beta-Ga2O3 (C2/m) containing 1.6×10²¹ manganese atoms per cubic centimeter in place of 4.17% of its gallium atoms (periodic array of neutral dopants, site beside 6 O, at the undoped r2SCAN lattice, site symmetry m, no spin-orbit coupling) was studied in TASK on r2SCAN geometries (remark: not checked against measurements; another form is close in energy, and other methods may prefer it), where its atom-projected weight of Mn at the conduction band edge EC equals 0.6 % and its spin splitting at the bottom of the conduction band (E_minority − E_majority) equals 0.029 eV.